## Al7P4SbAs2 (space group P1)
AM05 results
remark: doubtful: it includes the strain energy of another functional's geometry
energy of formation: -0.41 eV per atom

## ordered Sc0.25In0.25Al0.5N (space group C2/m), +1.6% (100) biaxial strain
GGA-PBEsol results
lowest optical phonon at the zone centre (negative if imaginary): 158.6 cm⁻¹
mean lattice thermal conductivity at 300 K: 9.581 W/(m K)
mean lattice thermal conductivity at 300 K with a single isotope of each element: 9.585 W/(m K)

## BiSb3Se6 (space group Cm)
LDA results
volume: 26.7 Å³ per atom

## FeGa5La (space group P4/mmm)
HSE03 results
remark: not the ground state; doubtful
volume: 18.6 Å³ per atom

## Sc3AlN4 (space group Pm-3m), at 5 GPa
GW (G0W0@HSE06) results
calculated smallest direct gap: 1.734 eV

## ordered Mg0.25Cd0.75Se0.25S0.75 (space group Amm2)
HSE results
energy of formation: -0.96 eV per atom

## AuGeLaZn2 (space group Imm2)
PET-OMat-S (machine-learned potential) results
volume: 20.4 Å³ per atom

## Mg6SSe5 (space group C2/m)
GGA-PBEsol results
energy of formation: -1.30 eV per atom

## Ag2PbS3 (space group Cmc21)
r²SCAN results
energy of formation: -0.18 eV per atom

## MgB2O4 (space group Cccm)
SevenNet-l3i5 (machine-learned potential) results
lowest optical phonon at the zone centre (negative if imaginary): -35.39 cm⁻¹

## AuCu (space group I41/amd)
OFR2 results
remark: doubtful: it includes the strain energy of another functional's geometry
energy of formation: -0.03 eV per atom
experimental value: AuCu (AuCu I, P4/mmm): formation enthalpy -17.9 kJ/mol (298 K)

## S2Sc2Te (space group Immm), +4.5% (100) biaxial strain
r²SCAN results
energy relative to the unstrained cell: 35.50 meV/atom
mean in-plane stress, positive in tension: 4.599 GPa

## Be7CdS5Se3 (space group P3m1)
r²SCAN results
lowest optical phonon at the zone centre (negative if imaginary): 38.57 cm⁻¹
mean electronic relative permittivity: 5.317
long-wavelength refractive index (mean over directions): 2.306
birefringence (extraordinary less ordinary index): 0.050

## In2SnPb (space group I-4m2), -2% uniaxial strain along [010]
r²SCAN results
remark: doubtful
mean Fermi velocity: 10.07 10⁵ m/s

## ZrNi2P2 (space group I4/mmm)
GGA-PBEsol results
resistivity at 300 K: 40.9 μΩ cm

## Sc2GeSb (space group R-3m), on the lattice of Sc2SnSb
MACE-MPA-0 (machine-learned potential) results
lowest optical phonon at the zone centre (negative if imaginary): 96.87 cm⁻¹

## BeCdHgO3 (space group Imm2)
GGA-PBEsol results
energy of formation: -1.18 eV per atom

## In4N3Sb (space group R3m)
SCAN results
density of states within about 0.2 eV of the Fermi level: 0.180 states/eV per atom

## HgGeF6 (space group R-3)
r²SCAN results
calculated smallest direct gap: 3.533 eV

## CuIn2SnSr (space group I4mm)
r²SCAN results
density: 6.619 g/cm³
mean distance to the nearest neighbour: 2.788 Å
lattice constant a: 4.590 Å
lattice constant c: 11.89 Å
mean distance from the Cu site to its 5 nearest neighbours: 2.655 Å

## Al2AsGa2N3 (space group Cmm2), at the lattice parameters of Ga2Al2N3P
AM05 results
calculated band gap: 0.00 eV

## ordered Rb0.5Li0.5I (space group Cmcm)
LDA results
volume: 36.3 Å³ per atom

## Pt3Se2 (space group R32)
WC results
volume: 18.8 Å³ per atom

## C4MoNbTa2 (space group P4/mmm)
GGA-PBEsol results
elastic constant C33: 740.4 GPa
elastic constant C44: 164.7 GPa
Poisson's ratio (Hill average): 0.243
longitudinal speed of sound in a polycrystal: 7.343 km/s
transverse speed of sound in a polycrystal: 4.278 km/s
elastic Debye temperature: 639.9 K